* orthorhombic ordered Hf2In0.5Ga0.5C in No. 51: r2SCAN density 11.31 g cm⁻³, formation energy ΔEcp relative to the most competing phases 34 meV per atom, E_coh per atom 6.56 eV atom⁻¹, total DOS at the Fermi energy 0.25 per eV per atom
* TlBi in P21/m: r2SCAN density 10.69 g cm⁻³, formation energy ΔEcp relative to the most competing phases 35 meV per atom, E_coh per atom 2.17 eV atom⁻¹, total DOS at the Fermi energy 0.45 per eV per atom
* orthorhombic Pa2BeB10 in No. 55: r2SCAN density 7.87 g cm⁻³, formation energy ΔEcp relative to the most competing phases -3 meV per atom, E_coh per atom 6.52 eV atom⁻¹, total DOS at the Fermi energy 0.43 per eV per atom
* U2Ni2In in P4/mbm: r2SCAN density 11.94 g cm⁻³, formation energy ΔEcp relative to the most competing phases 100 meV per atom, E_coh per atom 4.72 eV atom⁻¹, total DOS at the Fermi energy 1.13 per eV per atom
* orthorhombic aluminium oxide (Al2O3) in No. 63: r2SCAN density 3.12 g cm⁻³, E_coh per atom 6.39 eV atom⁻¹ [measured: Al2O3 (hexagonal, R-3c): density = 3.97 g/cm³; Al2O3 (phase not stated): cohesive energy = 6.39 eV per atom]
* rhombohedral Mo3N2 in No. 166: vdW-DF-cx density 9.46 g cm⁻³, formation energy ΔEcp relative to the most competing phases 8 meV per atom, total DOS at the Fermi energy 0.54 per eV per atom
* rhombohedral PoS2 in No. 166: r2SCAN+D4 density 5.64 g cm⁻³, formation energy ΔEcp relative to the most competing phases -59 meV per atom
* monoclinic NaCdBSe3 in No. 9: r2SCAN+rVV10 density 4.50 g cm⁻³, formation energy ΔEcp relative to the most competing phases 41 meV per atom, E_coh per atom 3.45 eV atom⁻¹
* Re3Mn in P63/mmc: r2SCAN density 18.00 g cm⁻³, formation energy ΔEcp relative to the most competing phases 44 meV per atom, E_coh per atom 6.43 eV atom⁻¹, total DOS at the Fermi energy 0.65 per eV per atom
* triclinic lanthanum(III) selenite (La2(SeO3)3) in No. 2: r2SCAN density 4.91 g cm⁻³, formation energy ΔEcp relative to the most competing phases 30 meV per atom, E_coh per atom 4.94 eV atom⁻¹
* Cu3SiH in Pm-3m: PBEsol density 7.29 g cm⁻³, formation energy ΔEcp relative to the most competing phases 187 meV per atom, total DOS at the Fermi energy 0.23 per eV per atom
* hexagonal VMo3N4 in No. 186: r2SCAN density 8.36 g cm⁻³, formation energy ΔEcp relative to the most competing phases 69 meV per atom, E_coh per atom 5.77 eV atom⁻¹, total DOS at the Fermi energy 0.43 per eV per atom
* monoclinic GeNb9O9Cl20F in No. 8: r2SCAN+D4 density 3.49 g cm⁻³, formation energy ΔEcp relative to the most competing phases 21 meV per atom
* tetragonal Lu2CrTh3O12 in No. 111: r2SCAN density 8.67 g cm⁻³, formation energy ΔEcp relative to the most competing phases 5 meV per atom, E_coh per atom 7.13 eV atom⁻¹
* tetragonal Y2BiO2 in No. 139: r2SCAN density 6.89 g cm⁻³, formation energy ΔEcp relative to the most competing phases -62 meV per atom, E_coh per atom 6.18 eV atom⁻¹, total DOS at the Fermi energy 0.12 per eV per atom
* orthorhombic MoAlGe in No. 43: revTPSS density 7.32 g cm⁻³, total DOS at the Fermi energy 0.64 per eV per atom
* hexagonal LiTiB4 in No. 191: r2SCAN density 3.05 g cm⁻³, formation energy ΔEcp relative to the most competing phases 119 meV per atom, E_coh per atom 5.74 eV atom⁻¹, total DOS at the Fermi energy 0.18 per eV per atom
* rhombohedral Nb2V3Al in No. 166: PBEsol density 6.80 g cm⁻³, formation energy ΔEcp relative to the most competing phases 23 meV per atom, total DOS at the Fermi energy 0.98 per eV per atom
* orthorhombic stannous sulfide (SnS) in No. 40: r2SCAN+rVV10 density 5.13 g cm⁻³, formation energy ΔEcp relative to the most competing phases 20 meV per atom, E_coh per atom 3.77 eV atom⁻¹ [measured: SnS (Pnma): cohesive energy = 682 kJ/mol (heats of formation); SnS (herzenbergite, Pnma): density = 5.22 g/cm³]
* monoclinic LiAlSiS4 in No. 7: r2SCAN+rVV10 density 2.20 g cm⁻³, formation energy ΔEcp relative to the most competing phases 30 meV per atom, E_coh per atom 4.35 eV atom⁻¹
* cubic ZrRuRhAl in No. 216: r2SCAN density 8.69 g cm⁻³, formation energy ΔEcp relative to the most competing phases -22 meV per atom, E_coh per atom 6.22 eV atom⁻¹, total DOS at the Fermi energy 0.05 per eV per atom
* tetragonal NbMo2Al in No. 131: r2SCAN density 8.17 g cm⁻³, formation energy ΔEcp relative to the most competing phases 21 meV per atom, E_coh per atom 5.58 eV atom⁻¹, total DOS at the Fermi energy 0.53 per eV per atom
* cubic BIT (Bi4Ti3O12) in No. 220: PBEsol density 6.31 g cm⁻³, formation energy ΔEcp relative to the most competing phases 52 meV per atom [measured: Bi4Ti3O12 (phase not stated): density = 7.8 g/cm³ (single crystal, pycnometric)]
* orthorhombic MgSnAs8 in No. 20: r2SCAN+rVV10 density 5.20 g cm⁻³, formation energy ΔEcp relative to the most competing phases 61 meV per atom, E_coh per atom 3.09 eV atom⁻¹, total DOS at the Fermi energy 0.00 per eV per atom